Simulation summary

Formula & Space group & System & Functional & Remark & Result \\
\hline
Ru & P63/mmc, no. 194 & substitutional-interstitial Cu-H pair (Cu on the Ru site), supercell of 96 sites, pair distance 3.56 Å, 2 shared host neighbours, H with 6 neighbouring Ru & PBEsol on rescaled r2SCAN geometries & not checked against measurements & Eb (positive if bound) -0.005 eV \\
amorphous gallium-zinc oxide (1:2 Ga:Zn) & - & Zn atom (bonded to 4 O; 3.16 Å from the defect) at interstitial H (charge -1; as H on metal; nearest metals Ga at 1.6 Å, Ga at 2.4 Å, Zn at 3.0 Å, Zn at 3.2 Å and Zn at 3.3 Å) & LAK on r2SCAN geometries & such values missed their lab check; a learned potential made the glass; usually not the lowest form at this charge; includes a lasting rearrangement of the glass & ⁶⁷Zn C_Q 15.4 MHz \\
Hf & P63/mmc & Sn migration by the vacancy mechanism, on Hf's site, paired with a vacancy of Hf & RPBE on r2SCAN geometries & not checked against measurements & migration energy in the (001) plane 0.96 eV; Em (3D), upper bound 0.99 eV; maximum saddle-point energy of the dopant-moving jumps, with the lowest dopant–vacancy pair as zero 0.77 eV; solute–vacancy binding enthalpy at 0 K (positive when the pair is bound) 0.15 eV \\
one Si guest atom on free-standing monolayer 1H-MoS2 with a top-and-bottom pair of V_S (closest possible) & - & at the transition state for permeation & r2SCAN+rVV10 & bonds of the sheet break open & highest harmonic vibrational frequency of the guest (sheet fixed) 465 cm^-1; 2nd highest harmonic normal-mode frequency of the guest with all host atoms fixed 464 cm^-1 \\
clean InAs(001)-(2×4)β2 & - & reaction AsH2C(CH3)3(g) → AsHC(CH3)3* + H* (dissociative adsorption; AsHC(CH3)3 goes to the In atom and H to the As atom) at a threefold atom at the trench's edge and the dimer atom that it bears (bare In and bare As), 2.96 nm² surface cell & r2SCAN+rVV10 & this method missed its lab check on barriers & forward reaction barrier from the adsorbed state 1.08 eV; relative energy of the transition state (zero = separated reactants) 0.06 eV; reverse barrier height Eb,rev 0.98 eV \\
Cl-terminated m-HfO2(-111) (9.2 Cl nm⁻²) & - & ligand transfer Cl* + H(Me2amd) → Me2amd* + HCl (Me2amd = N,N'-dimethylacetamidinate), which hands Me2amd to a top Hf atom (originally bonded to 4 O and 3 Cl), 1.31 nm² surface cell & r2SCAN+rVV10 & this method missed its lab check on barriers; a far lower form of the product probably exists; a lower path may exist; a surface atom is also pulled from its site; includes the strain of a crowded layer; the saddle may be that of another motion & backward barrier from the adsorbed product state 0.30 eV \\
θ-Al2O3 & C2/m & interstitial H next to interstitial H, charge +1, spin 1/2, about C1 symmetry, nucleus: Al with 6 O at 1.85 to 2.01 Å, 3.99 Å from the atom with the most spin & PBEsol on HSE06 geometries & this charge is never the stable one & e²qQ/h of ²⁷Al 3.13 MHz; net unpaired spin inside the atomic Voronoi polyhedron 0.006 electrons \\
gaseous NbFCl3 & - & name: trichlorofluoroniobium & G0W0@ωB97X-D3(BJ)//ωB97X-D3(BJ) & not checked against measurements & binding energy of occupied level 13 counted down from the HOMO, degenerate levels counted once 36.2 eV \\
As2Se3 (amorphous) & - & one NH3 molecule, transition state at a single cell's bottleneck: centre to nearest atom of the empty glass 2.27 Å, shortest guest–glass separation H···Se 2.64 Å & r2SCAN+rVV10 & a learned potential made the glass; a lower path may be missing & net molecular charge (Bader) -0.03 e; longest intramolecular bond length 1.021 Å; Δr_max of the host atoms 1.11 Å; glass deformation energy E_def 0.48 eV \\
zinc-blende SiGe & - & Mn incorporated on the Si sublattice (MnSi), an ordered alloy, charge 0, spin 3/2, about C3v symmetry, nucleus: Si with 4 Ge at 2.38 to 2.40 Å, 3.92 Å from the atom with the most spin, mean of 3 alike & r2SCAN on HSE06 geometries & may be spin-contaminated; sensitive to the k-mesh; the isotropic part lacks core polarization & isotropic ²⁹Si hyperfine parameter A_iso -4.74 MHz; silicon-29 dipolar hyperfine coupling constant (A∥ − A_iso)/2 -0.27 MHz \\
normal Hf–O bond near the HfSiO4/Si interface on the (001) face & - & 1.4 Å into the amorphous HfSiO4 from interface 1, the upper (001) face of Si against HfSiO4, total charge 0, reaction: Hf-O + H2 → Hf-H + H-O & r2SCAN + harmonic transition-state theory & one path at one site in one model; only H's modes are counted; no tunnelling; not checked against measurements & forward kinetic isotope effect, kH/kD, at 125 °C 0.8; forward kinetic isotope effect, kH/kD, at 400 °C 1.3; factor by which the reverse reaction is faster with hydrogen than with deuterium at 125 °C 1.2; factor by which the reverse reaction is faster with hydrogen than with deuterium at 400 °C 1.3 \\
a-Ga2O3 & - & 15 O atoms (those within 4 Å of the defect) at an O vacancy holding one H (charge -1; as H on metal; the missing O was bonded to 3 Ga; nearest metals Ga at 1.7 Å, Ga at 1.7 Å, Ga at 2.0 Å, Ga at 3.3 Å and Ga at 3.3 Å) & DFT (r2SCAN) & not checked against measurements; a learned potential made the glass; metals trap two of the electrons; without the cell's charged background, about 0.2 eV higher per unit of positive charge & mean O 1s binding energy shift in the initial-state approximation, relative to the same atoms without the defect -0.21 eV \\
hydroxylated m-ZrO2(-111) with 4.5 bridging OH per nm² & - & reaction O-H* + AlMe2(OiPr) → O-AlMe(OiPr)* + CH4 (first ligand exchange), 1.33 nm² supercell & r2SCAN+rVV10 & - & energy of the slab's highest occupied state with respect to vacuum after reaction and desorption of any gaseous byproduct -6.43 eV; slab LUMO energy relative to vacuum after the reaction step (any gaseous product removed) -2.06 eV; post-step minus pre-step surface dipole moment per cell (outward positive, any released gas excluded) 0.03 e Å \\
amorphous In-Zn oxide (In:Zn = 1:1) & - & Zn atom (bonded to 5 O at 1.94 to 2.23 Å), defect-free, quenched sample 6 & r2SCAN with semicore states & such values missed their lab check; a learned potential made the glass & ⁶⁷Zn C_Q -17.5 MHz \\
Co at the Σ19 (331)[1-10] symmetric tilt grain boundary in fcc Cu & - & substitutional (Cu replaced), solute loading 3.59 atoms per nm² & DFT-PBEsol & the solute's site lies off the boundary plane & magnetic moment at the Co solute site 1.41 Bohr magnetons \\
Ti2N & P42/mnm, no. 136 & Br in an interstitial position (Br_i), minimum-energy position, for HBr decomposing to dissolved Br and free H2 & RPBE on rescaled r2SCAN geometries & not checked against measurements & solution energy without ZPE correction 4.75 eV; solution energy with zero-point vibrational energy (ZPVE) evaluated at the r2SCAN level 4.77 eV \\
gaseous PF3 & - & name: phosphorus trifluoride & binary-encounter-Bethe (BEB) theory on G0W0 levels//ωB97X-D3(BJ) & this method missed its lab check & maximum of the total ionization cross section σ_ion(E) for electron collisions 6.01 Å² \\
InGaZnO4 (amorphous, low density, 5.24 g/cm³) & - & O atom (bonded to 3 In and 1 Zn; 2.78 Å from the defect) at interstitial H (charge +1; as a hydroxyl; nearest metals Ga at 2.4 Å, Ga at 2.6 Å, In at 2.8 Å, In at 3.1 Å and Zn at 3.3 Å) & HSE06 on r2SCAN geometries & such values missed their lab check; a learned potential made the glass; includes a lasting rearrangement of the glass; the sign means little, as η is near 1 & electric quadrupole coupling constant C_Q of the O-17 nucleus 2.97 MHz \\
reaction H2* → 2 H* on Si-terminated IrSi(011) (axes b < a < c) precovered with 7.6 Si per nm² & - & surface cell area 1.57 nm² & optB88-vdW//rev-vdW-DF2 & the same calculation in rev-vdW-DF2 missed its lab check on clean surfaces' barriers & forward activation barrier from the adsorbed reactant 0.39 eV; reverse barrier height, Eb,rev, from products at infinite separation on the surface 1.36 eV; transition-state level on the energy profile, with the gas-phase reactant as zero 0.30 eV \\
4H-SiC & - & P-Cl pair (PSi–ClC), 4H polytype, charge -1, spin 1/2, on the hexagonal site of C and the quasi-cubic site of Si, about C1 symmetry, nucleus: C with 4 Si at 1.88 to 1.90 Å, 4.42 Å from the atom with the most spin & r2SCAN on HSE06 geometries & in a test radical the isotropic part was over 25% off the all-electron value & isotropic HFCC for ¹³C 25.8 MHz; b(¹³C) (where A∥ = a + 2b) 1.50 MHz \\
Ge & Fd-3m, no. 227 & Ag substituting for Ge at the Lomer dislocation, Burgers vector 1/2⟨110⟩, line along ⟨110⟩, glide plane (001), core structure: 5/7 ring, one defect per 16.1 Å of line & dielectric-dependent r2SCAN hybrid on r2SCAN geometries & the same calculation in r2SCAN missed its lab check in Si; may be much too strong, as the cell's other dislocations add to the shear; an electronic state is unsure; the crystal between the cell's cores is strongly sheared & dislocation binding energy (positive = attractive), EF at 12% of the gap above the VBM, charge -1 at the core and +1 in the bulk 1.00 eV \\
amorphous In-Ga-Zn oxide (In:Ga:Zn = 2:3:1) & - & O atom (neighbours Ga at 1.81 Å (which has 5 O), Ga at 1.83 Å (5 O), In at 2.09 Å (6 O)), defect-free, quenched sample 6, 1 eV broadening, energy scale calibrated to ZnO's measured peak & r2SCAN with a full core hole & not checked against measurements; a learned potential made the glass & oxygen K-edge photoabsorption cross section at peak 1 of 3 0.83 Mb; O K-edge XAS intensity at the top of peak 2 of 3 (as a cross section) 0.88 Mb; O K-edge NEXAFS cross section at the 3rd of 3 maxima 0.78 Mb \\
bixbyite In2O3 & Ia-3, no. 206 & La incorporated on the In sublattice (LaIn), +2 charge state, on the C2 indium site & r2SCAN + T-matrix & not checked against measurements; the defect's scattering is probably a little low; a charged defect's resonance can depend on the cell's size; rough, as an atom is too loosely held to be harmonic & lowest frequency of resonant phonon scattering, identified from phase shifts, sharp or broad 1.3 THz \\
wurtzite AlN & - & Mo incorporated on the Al sublattice (MoAl), charge -1, spin 2, about C1 symmetry, nucleus: Al with 4 N at 1.86 to 1.91 Å, 3.17 Å from the atom with the most spin & DD-PBE0 on HSE06 geometries & the isotropic part lacks core polarization & a_iso(²⁷Al) 6.63 MHz; ²⁷Al anisotropic hyperfine constant b (A∥ = a + 2b) 0.51 MHz \\
amorphous indium-gallium oxide (2:1 In:Ga) & - & O atom (bonded to 3 In and 1 Ga at 1.90 to 2.65 Å), pristine, quenched model 8 & r2SCAN with semicore states & such values missed their lab check; a learned potential made the glass; the sign means little, as η is near 1 & electric quadrupole coupling constant C_Q of the O-17 nucleus 2.44 MHz \\
freestanding anatase (I41/amd) TiO2 (101) slab with 6 cation layers & - & p(2×1), clean surfaces, 1 substitutional Mg at Ti sites with 1 O vacancy per 39 Å² cell, dopants in the middle of the film & r2SCAN+rVV10 & not checked against measurements & site-averaged magnesium effective coordination number 5.0; average nearest-neighbor bond length of Mg 2.021 Å; average Bader charge of Mg 1.70 e; nearest oxygen vacancy–magnesium distance 3.79 Å; avg. bond-vector change (far from dopants) 0.01 Å \\
Si-rich a-SiN:H with 13 at.% H (Si52N56H16 model) & - & one N2 molecule, most favorable site in one cell, center to nearest glass atom 2.54 Å before insertion, shortest contact after insertion 2.44 Å for N–H & PBE0-D3(BJ) on r2SCAN+rVV10 geometries & not checked against measurements; the glass is a bond-switching model; for the intact gas, which may also react with the glass & energy of solution from the gas phase (negative if energetically favourable) -0.23 eV \\
CaTiO3-based perovskite alloy with 4 La on the Ca sublattice and 4 Sc on the Ti sublattice per 8 formula units & - & single SQS, zero stress, space group P1 & DD-PBE0 on r2SCAN+rVV10 geometries & not checked against measurements & theoretical VBM–CBM gap 4.21 eV \\
HfZrO4 & Pc, no. 7 & Ti-Al pair (TiHf–AlZr), polar orthorhombic phase, Hf and Zr in alternate (001) planes, charge -2, spin 1/2, about C1 symmetry, nucleus: Zr with 7 O at 2.05 to 2.23 Å, 3.4 Å from the atom with the most spin & PBEsol on HSE06 geometries & - & net unpaired spin inside the atomic Voronoi polyhedron 0.012 electrons \\
amorphous 3:2:1 indium-gallium-zinc oxide & - & O atom (bonded to 1 In and 2 Ga; 3.03 Å from the defect) at an O vacancy holding two H (charge 0; as two H on metals; the missing O was bonded to 2 In, 1 Ga and 1 Zn; nearest metals Zn at 1.7 Å, Ga at 2.0 Å, In at 2.8 Å, In at 2.8 Å and In at 3.2 Å) & DFT (r2SCAN) & such values missed their lab check; a learned potential made the glass; includes a lasting rearrangement of the glass & electric quadrupole coupling constant C_Q of the O-17 nucleus 6.29 MHz; quadrupolar asymmetry 0.43 \\
N at the Σ9 (114)[1-10] symmetric tilt grain boundary in bcc W & - & interstitial, 1.17 solute atoms per nm² & PBEsol with spin–orbit coupling + Landauer transport & the same calculation in r2SCAN missed its lab check on pure metals' clean boundaries; may not be converged & impurity-induced excess boundary resistance (resistance × area) -0.030 fΩ m²; resistance–area product (RA) 1.56 fΩ m²; mean reflection coefficient for electrons 55.8 %; Landauer–Büttiker conductance per unit area 0.3568 ×10¹⁵ S/m² \\
amorphous indium-gallium oxide (1:1 In:Ga) & - & O atom (bonded to 2 In and 1 Ga; 2.74 Å from the defect) at interstitial H (charge -1; as H on metal; nearest metals Ga at 1.7 Å, In at 1.8 Å, Ga at 2.7 Å, In at 3.1 Å and Ga at 3.3 Å) & DFT (r2SCAN) & such values missed their lab check; a learned potential made the glass; usually not the lowest form at this charge; includes a lasting rearrangement of the glass & electric quadrupole coupling constant C_Q of the O-17 nucleus 5.35 MHz; quadrupolar asymmetry 0.37 \\